Computed values

Formula & Symmetry & Case & Functional & Remark & Result \\
\hline
2H-tungsten diselenide & No. 194 & N-vacancy pair (N$_{Se}$–V$_{Se}$), 2H polytype, at the measured lattice, charge +1, C3v symmetry, local vibrational mode: the 2nd highest of 2 & r²SCAN & - & ν$_{harm}$(¹⁵N) − ν$_{harm}$(¹⁴N) for isotopic substitution of the defect N -12.1 cm⁻¹ \\
hexagonal La2O3 & P-3m1 & Cr on La's site, charge 0, spin 3/2, about Cs symmetry, nucleus: O with 1 Cr at 1.93 Å and 3 La at 2.46 to 2.56 Å, 1.93 Å from the atom with the most spin, mean of 2 alike & HSE & - & smallest-magnitude principal value of the ¹⁷O hyperfine tensor -3.34 MHz; ¹⁷O A-tensor eigenvalue of intermediate magnitude 5.39 MHz; largest-magnitude principal value of the ¹⁷O hyperfine tensor -6.06 MHz; A$_{iso}$^core(¹⁷O) 1.40 MHz \\
an O vacancy with added 2 H near the interface of SiO2 on Si(001) (model 3) & - & 5.6 Å into the amorphous SiO2 from interface 1 & HSE & one site in one model; includes a wider rearrangement of the stack; not checked against measurements & binding energy of 2 H relative to free atoms (positive = bound), in charge state 0 before and after 5.83 eV; E$_{bind}$ (positive = bound) referenced to 2 H atoms in vacuum, E$_F$ = E$_V$ of Si 5.83 eV; energy gained on binding 2 isolated hydrogen atoms, Fermi level at mid-gap of Si 5.83 eV; binding energy relative to 2 free H atoms (positive if bound), Fermi level at the CBM of Si 5.83 eV \\
initially bare GaN(10-10), after replacing 2.0 N per nm² by 3 F each & - & 0.99 nm² cell & rev-vdW-DF2//r2SCAN+rVV10 & - & surface-modification-induced change in vacuum level relative to the electrostatic potential at the slab center 2.32 eV \\
Si$_{0.5}$Ge$_{0.5}$(100)-p(2×2) (clean, asymmetric-dimer model) & - & surface Si atom (bonded to Si and 2 Ge, and to Cl of the adsorbate; 0.4 Å below the adsorbate-free surface's top heavy atom; one of 2 alike) beside reacted Cl2 (split into 2 × Cl (on Si)), adsorbate coverage of 0.82 per nm² & PBEsol ΔSCF on r2SCAN+rVV10 geometries & one random arrangement of the alloy; other products may be lower & Si 2p3/2 BE (vs. E$_{vac}$ of the adsorbate-free surface, one-point calibration to experiment) 104.79 eV; Si 2p3/2 binding energy shift relative to the substrate peak 0.50 eV \\
single Al adatom at an A-type step on Al(111) with 50% Cu in the edge row, at every other site & - & - & transition-state theory on PBEsol with r2SCAN+rVV10's prefactor & the same calculation in r2SCAN+rVV10 missed its lab check on barriers; the added element's arrangement is assumed & single-path hop rate of a step-attached adatom along the step foot at 25 °C 140000 s⁻¹; single-path hop rate of a step-attached adatom along the step foot at 100 °C 4.9e+06 s⁻¹; single-path hop rate of a step-attached adatom along the step foot at 250 °C 2.9e+08 s⁻¹; single-path hop rate of a step-attached adatom along the step foot at 400 °C 2.8e+09 s⁻¹ \\
4H-silicon carbide & - & Si-site Hg, 4H polytype, charge -1, spin 1/2, on the hexagonal site of Si, about C1 symmetry, nucleus: Si with 4 C at 1.84 to 1.90 Å, 1.84 Å from the atom with the most spin, mean of 2 alike & PBEsol on HSE06 geometries & the isotropic part lacks core polarization & isotropic part of the ²⁹Si hyperfine tensor 12.8 MHz; A$_{dip}$(²⁹Si) (A∥ = A$_{iso}$ + 2A_dip) -0.01 MHz \\
hydroxylated monoclinic HfO2(001), with 7.6 bridging OH per nm² & - & C atom (in CHO2; bonded to H and 2 O) of reacted HCOOH (split into CHO2 (on Hf) and H (on O)), coverage 0.95 per nm² & r2SCAN+rVV10 & other products may be lower & bonded C–H distance 1.10 Å; shortest C–O bond length 1.24 Å; largest bonded C–O distance 1.27 Å; height z (z = 0 at the top heavy atom of the adsorbate-free surface) 1.9 Å \\
the gas-phase protolysis Mo(N(CH3)2)4 + CH3CH(CH3)OH → Mo(CH3CH(CH3)O)(N(CH3)2)3 + HN(CH3)2 & - & - & ωB97X-D3(BJ) & - & ΔS‡(298 K, 1 bar) relative to separated reactants on the singlet surface -196.3 J/(mol K); ZPE correction to the singlet barrier height measured from the isolated reactants -0.5 kJ/mol \\
(01$\bar{1}$2)-oriented InF$_3$ surface & - & ligand transfer F* + Si(CH3)3(NMe2) → NMe2* + SiF(CH3)3, which hands NMe2 to a top In atom (originally bonded to 6 F), 1.17 nm² slab cell & rev-vdW-DF2//r2SCAN+rVV10 & not checked against measurements & initial-state adsorption energy E$_{ads}$ (negative values indicate binding) -0.90 eV; energy of the separated products relative to the separated reactants -0.84 eV; E(adsorbed products) − E(separated reactants) -0.70 eV \\
Tl-doped SiGe (F-43m, 3.7×10²⁰ cm⁻³, 1.56% of Si sites substituted) & - & ordered alloy, periodic dopants in charge state q = 0, undoped lattice parameters from r2SCAN, w/o SOC & r²SCAN & not checked against measurements & carrier group velocity at the Fermi surface divided by that of the pristine host band, corrected for the array's zone folding 0.90; band-unfolding weight on the Fermi surface 72 %; Tl character of the band at the Fermi surface 6.7 %; fraction of the band on the replaced host atom prior to doping, at the Fermi surface 0.6 % \\
germanium (111), monolayer hydrogen-terminated (one H per top Ge atom), after 2.4 H per nm² are replaced by bromine & - & 1.25 nm² slab cell & r2SCAN+rVV10 & from a provisional projection & initial-state average ICOHP of the back bonds to Ge left unbroken, for surface Ge that gains 1 added Br neighbours -5.29 eV; bond-averaged ICOHP for intact back bonds from surface Ge with 1 added Br to neighboring Ge, after modification -5.27 eV \\
α-cristobalite SiO$_2$(101) slab bearing 4.9 single silanols (≡Si-OH) per square nanometer of surface & - & band of the Si-O stretch of OH bonded to Si (mixed with the motion of the slab's own bonds; the higher in wavenumber of 2 such; one mode per cell) at the reacting site after the step O-HfCl3* + H2O2 → O-HfCl2(OOH)* + HCl (earlier: HfCl4 binds at O-H and loses Cl as HCl), 1.6 nm² per periodic cell & GGA-PBEsol & not checked against measurements; the product may have lower forms & absolute IR intensity A per cell (E-field perpendicular to the surface) 0.2 km/mol \\
the reaction MoOCl4* → MoOCl3* + Cl* on Si-terminated Mo3Si(110) precovered with 7.4 Cl per nm² & - & 1.35 nm² cell & harmonic transition-state theory on rev-vdW-DF2 & this method missed its lab check on clean surfaces' barriers; the layer rearranges into a higher form than its reference, and a lower one may exist; only an estimate, as no saddle converged; may be too fast, as any rise to the separated fragments isn't counted & log10(k$_f$/s⁻¹) at 200 °C -2.0; log10(k$_f$/s⁻¹) at 300 °C 0.2; log10(k$_f$/s⁻¹) at 400 °C 1.8 \\
Cl-terminated Si(100)-(2×1) (one Cl per dimer atom) & - & etch step (*Si)2(*SiCl)SiCl + HCl(g) → (*Si)2SiCl2 + *SiHCl (HCl breaking the Si-Si dimer bond; doped with As; As in place of a subsurface Si, two bonds from the site), A$_{cell}$ = 1.18 nm² & r2SCAN+rVV10 & this method missed its lab check on barriers; a lower path may exist; a state is metallic, and so sensitive to the k-mesh; for very heavy doping, and the dopant's effect is uncertain by about 0.1 eV & activation barrier relative to the adsorbed reactants 1.71 eV; transition-state energy minus the sum of the isolated reactant energies 1.55 eV; activation energy of the reverse reaction 1.60 eV; overall energy barrier (largest rise from any state to a later one) 1.71 eV \\
substitutional Pd at a top-layer Al site of the Al-terminated Al$_3$Ta(110) surface & - & - & RPBE on rescaled rev-vdW-DF2 geometries & the same calculation in rev-vdW-DF2 missed its lab check on pure metals & substitution energy E$_{sub}$ (Pd on the Al site, elemental solid reference states) -0.44 eV; segregation energy relative to the equivalent site 5.3 Å below the surface (negative if this site is favored) -0.15 eV \\
Al–acac bond scission in Al(acac)(CH$_3$)* yielding Al(CH$_3$)* + acac* on Al-terminated Ni$_2$Al$_3$(10$\bar{1}$1) & - & acac: acetylacetonate & harmonic transition-state theory on RPBE//rev-vdW-DF2 & the barrier may be too low, as DFT didn't follow the whole path; DFT didn't follow the whole path & log10(k$_f$/s⁻¹) at 200 °C 4.7; log10(k$_f$/s⁻¹) at 300 °C 6.2; log10(k$_f$/s⁻¹) at 400 °C 7.4; log10 of the reverse rate constant in s⁻¹ at 300 °C, per site at unit coverages 6.9 \\
uncovered (110) face of tantalum & - & surface Ta atom (bonded to 10 Ta, and to O of the adsorbate; level with the adsorbate-free surface's top heavy atom; one of 2 alike) beside intact adsorbed acetic acid, adsorbate coverage of 0.81 per nm² & RPBE ΔSCF on r2SCAN+rVV10 geometries & at best metastable, as a reacted form is lower & binding energy of the Ta 4f7/2 photoemission line (zero at the Fermi level, calibrated using one measured line) 22.20 eV; Ta 4f7/2 binding energy shift relative to the substrate peak 0.64 eV \\
gallium zinc oxide (amorphous, 5 Ga per 1 Zn) & - & Ga atom (bonded to 4 O; to 5 O without the defect; 2.70 Å from the defect) at an O vacancy (charge +2; the missing O was bonded to 3 Ga; nearest metals Ga at 2.0 Å, Ga at 2.1 Å, Ga at 2.7 Å, Ga at 2.9 Å and Ga at 3.3 Å) & HSE06 on r2SCAN geometries & such values missed their lab check; a learned potential made the glass; includes a lasting rearrangement of the glass; the sign means little, as η is near 1 & ⁷¹Ga NMR quadrupolar coupling parameter C_Q -17.5 MHz \\
polar o-Hf$_{0.75}$Zr$_{0.25}$O$_2$ with 6.25% of the cations replaced by Mg and 3.12% of the O sites left vacant as compensation & - & unstressed, one Hf$_{23}$Zr$_7$Mg$_2$O$_{62}$ SQS, +P to −P along the lowest unconstrained path located, 32 f.u. switched & HSE06 on r2SCAN+rVV10 geometries & not checked against measurements & ferroelectric switching barrier 28.8 meV per formula unit \\
hexagonal germania & - & Ge-site Al, charge +1, spin 1, about C2 symmetry, nucleus: Al with 4 O at 1.68 to 1.84 Å, part of the defect, 1.84 Å from the atom with the most spin & r2SCAN on HSE06 geometries & - & ²⁷Al nuclear quadrupole coupling constant (NQCC) -16.7 MHz; net unpaired spin inside the atomic Voronoi polyhedron -0.022 electrons \\
amorphous InGaZnO4 of low density (5.53 g/cm³) & - & O atom (bonded to 1 In and 2 Ga; 3.70 Å from the defect) at interstitial H (charge +1; as a hydroxyl; nearest metals In at 2.7 Å, In at 2.8 Å, In at 3.0 Å, Ga at 3.2 Å and Ga at 3.3 Å) & r²SCAN & not checked against measurements; a learned potential made the glass; includes a lasting rearrangement of the glass; without the cell's charged background, about 0.2 eV higher per unit of positive charge; with the core hole its sign may differ & initial-state contribution to the O 1s binding energy shift from the average over O atoms in the defect-free film 0.40 eV; initial-state oxygen 1s core-electron binding energy minus that of the same atom without the defect -0.08 eV \\
Ru(0001) without adsorbates & - & one impact of a neutral 75 eV Ar atom, launched straight down at a 0 K slab, toward a spot 0.1 Å from the middle of the widest space between top atoms, on a line 1.46 Å from one top Ru and 1.58 Å from a second, depths counted down from the highest host atom, negative values lying above it & r2SCAN molecular dynamics & one trajectory, not a mean & kinetic energy (KE) of the substrate atoms at a simulation time of 22.5 fs 5.81 eV; kinetic energy (KE) of the substrate atoms at a simulation time of 27.3 fs 13.86 eV; kinetic energy (KE) of the substrate atoms at a simulation time of 30.5 fs 27.46 eV; kinetic energy (KE) of the substrate atoms at a simulation time of 40 fs 47.95 eV; kinetic energy (KE) of the substrate atoms at a simulation time of 62.2 fs 39.31 eV; kinetic energy (KE) of the substrate atoms at a simulation time of 92.5 fs 22.50 eV \\
the reaction CH2C(CH2)NCHC* → CH2C(CH2)N* + CHC* on Si-terminated NiSi2(111) precovered with 15.6 Si per nm² & - & 1.15 nm² cell & RPBE//rev-vdW-DF2 & the surface itself rearranges; the barrier may be too high, as the path starts above the reactants' lowest state & activation energy from the adsorbed reactant 1.34 eV \\
(0001) face of wurtzite-structure ZnO after hydroxylation, carrying 5.6 OH bridges per nm² & - & surface O atom (bonded to H and Zn, and to Zn of the adsorbate; 0.7 Å above the adsorbate-free surface's top heavy atom) beside the adsorbed product of the step O-ZnEt* + OH → O-Zn(OH)* + Et (earlier: ZnEt2 binds at O-H and loses Et as C2H6), adsorbate coverage of 0.92 per nm² & HSE06 ΔSCF on r2SCAN+rVV10 geometries & its lab check passed, but had no case like this; the slab has an unscreened polarization field; the slab's own field lowers the top's lines by roughly 0.2 eV against the substrate's; the product may have lower forms & O 1s BE (vs. E$_{vac}$ of the adsorbate-free surface, one-point calibration to experiment) 535.21 eV; O 1s binding energy shift relative to the substrate peak 2.10 eV \\
amorphous In-Ga-Zn oxide (In:Ga:Zn = 2:1:3) & - & H atom (neighbours Zn at 1.66 Å (which has 3 O), Zn at 1.78 Å (4 O), Zn at 1.86 Å (4 O); nearest O at 2.61 and 2.64 Å) at interstitial H (charge -1; as H on metal; nearest metals Zn at 1.7 Å, Zn at 1.8 Å, Zn at 1.9 Å, Ga at 3.5 Å and In at 3.5 Å) & LAK on r2SCAN geometries & such values missed their lab check, which had only other elements; a learned potential made the glass; usually not the lowest form at this charge; includes a lasting rearrangement of the glass & ²H quadrupole coupling constant C_Q -0.049 MHz; EFG asymmetry parameter η 0.84 \\
gas-phase ligand exchange NiCp(NO) + Al(CH3)3 → Ni(CH3)(NO) + Al(CH3)2Cp & - & - & transition-state theory with Eckart tunneling on PBE0-D3(BJ)//ωB97X-D3(BJ) & not checked against measurements; in ωB97M-V at 300 °C it's limited by the products' separation, so only an upper bound; spin-contaminated; overstated, as the saddle lies below the reactants & base-10 logarithm of the limiting high-pressure rate constant k$_∞$ in cm³ molecule⁻¹ s⁻¹ at 100 °C -27.1; base-10 logarithm of the limiting high-pressure rate constant k$_∞$ in cm³ molecule⁻¹ s⁻¹ at 200 °C -23.0; base-10 logarithm of the limiting high-pressure rate constant k$_∞$ in cm³ molecule⁻¹ s⁻¹ at 300 °C -20.3; base-10 logarithm of the limiting high-pressure rate constant k$_∞$ in cm³ molecule⁻¹ s⁻¹ at 400 °C -18.4 \\
bare Pd(111) & - & Br atom (bonded to 3 Pd of the surface) of reacted HBr (split into Br (on Pd) and H (on Pd)), coverage 0.95 per nm² & PBEsol ΔSCF on r2SCAN+rVV10 geometries & not checked against measurements; other products may be lower & ΔBE(Br 3d5/2) vs. Br bonded to H in HBr(g) (adsorbate-free surface work function Φ added) -3.28 eV \\
aqueous cleavage of the In-O bond of In(OH)2(H2O)-OZn(OH)(H2O)2 (a cluster model of an oxide of In, Ga, Zn or Sn, such as IGZO or ITO) by H2O2 (keeping its O-O bond) & - & microsolvated by 3 extra waters, 1 mol/L etchant, metal binds the entering ligand first & ωB97M-V/SMD//B3LYP-D4 & this method missed its lab check; includes the metal's uptake of water; the metal may hold too few waters; forms with a further bridge, which can be much lower, were left out & electronic energy of the reactant complex relative to the isolated reactants -83.6 kJ/mol; electronic energy of the third transition state (In–O bond breaking) with respect to the separated reactants -49.7 kJ/mol \\
O vacancy near the interface of amorphous Al$_2$O$_3$ on monolayer WSe$_2$ & - & 1.7 Å into the amorphous Al2O3 from interface 1, total charge +2, reaction: H in the O vacancy + H on a nearby anion → the vacancy + H2 & r2SCAN+rVV10 + transition-state theory with a kT/h prefactor & one path at one site in one model; may include a change elsewhere in the stack; a higher saddle may be missing; an end point may not be fully relaxed; more than one step, with one saddle converged; not checked against measurements & base-10 logarithm of the reverse rate constant (s⁻¹) including zero-point energy at 125 °C -17.0; base-10 logarithm of the reverse rate constant (s⁻¹) including zero-point energy at 400 °C -4.5 \\
β-silicon nitride & - & Ge-Ge pair (Ge$_{Si}$–Ge$_{Si}$), charge -2, atom: Ge with 3 N at 1.95 to 2.00 Å, part of the defect & HSE06 ΔSCF on r2SCAN geometries & such values missed their lab check & Ge 2p core-level binding energy shift relative to substitutional Ge on the Si site in charge state 0 -2.80 eV \\
one Al atom on free-standing pristine monolayer 1H-WSe$_2$, at 4% biaxial tension & - & - & HSE06+rVV10 on r2SCAN+rVV10 geometries & not checked against measurements; at its deepest site the atom has taken the place of one W, which it pushed off & penetration barrier through the sheet from the most stable site 2.01 eV \\